First-principles data

crystal, space group, theory, remark, result
Zr₂Ta₂SiGe, Imma, HSE06, -, theoretical bandgap 0.00 eV
Ca₂SnGeSe₄, P2/m, HSE06, -, lattice parameter a 7.239 Å; unit-cell parameter b 4.175 Å; lattice parameter c 7.277 Å; mass density 4.699 g/cm^3; average nearest-neighbor distance 2.938 Å; β (conventional cell) 109.3 degrees
RbScF₂Br₂, P4/mmm, r²SCAN+D3(BJ), -, static k value 6.9
Cd₃Al₃Bi₃SeS₂, Cm, LDA, -, heat of formation -0.35 eV atom⁻¹
beta-TaNO, P21/c, r2SCAN, -, shortest O–neighbor distance in the first coordination shell 2.008 Å; longest O–X distance (X = first-shell neighbor) 2.161 Å
Ca₂Pd₂Cu, Immm, r²SCAN+rVV10, -, theoretical bandgap 0.00 eV
Ga₄AlBAs₆, P3m1, PBEsol, without LO-TO splitting, maximum zone-center phonon frequency (no LO-TO splitting) 619 1/cm
In₂GaAlP₂As₂, Cm, MACE-MPA-0 (machine-learned potential), -, highest zone-center phonon frequency of the computed cell 407.7 1/cm; In₃AlP₂As₂–Ga₃AlP₂As₂ mixing energy (Cm endmembers as reference) 24.09 meV atom⁻¹